Simulation summary

Ti3InN [Cmmm], As substituting for N, 1 in 6 / vdW-DF2 (remark: doubtful: it includes the strain energy of another functional's geometry) / substitutional energy 3.87 eV
GaAl$_{3}$TeSe$_{3}$ [Cm] / r2SCAN+D3(BJ) (remark: doubtful) / conduction-band effective mass 0.41 m_e
Al$_{4}$CdAs$_{4}$Se [Cm] / PBEsol+D3 / median optical transition energy 4.292 eV
vacancy-ordered double perovskite rubidium hexachlorotitanate [Fm-3m] / HSE06 / arithmetic mean of the Voigt and Reuss shear moduli 6.00 GPa / aggregate Young's modulus Y (VRH) 15.33 GPa / c$_{11}$ 17.41 GPa / c$_{12}$ 8.43 GPa / c$_{44}$ 7.29 GPa / ν$_{VRH}$ 0.276
CaTiO3 [R-3], (10-11) surface, 13.1 Å film / r2SCAN+rVV10 / calculated smallest valence-to-conduction band gap at the same k-point 4.126 eV; vs expt.: bulk CaTiO3 (orthorhombic perovskite, Pnma): smallest direct gap = 3.5 eV (Gamma-Gamma, approximate)
Al$_{3}$Pd$_{4}$Hf [R-3m] / HSE06 (remark: doubtful: it includes the strain energy of another functional's geometry) / ΔE$_{f}$ -0.96 eV/atom
AuIrNb$_{6}$ [Pm-3] / PBEsol / density of electronic states g(E) within roughly 0.4 eV on either side of the Fermi level 0.908 states/eV per atom / arithmetic mean of the Voigt and Reuss shear moduli 92.28 GPa / aggregate Young's modulus Y (VRH) 242.9 GPa / c$_{11}$ 410.4 GPa / c$_{12}$ 125.7 GPa / c$_{44}$ 68.55 GPa
GaNi$_{2}$La$_{2}$ (010) [C2/c], 11.0 Å thick film / r2SCAN / calculated bandgap energy 0.00 eV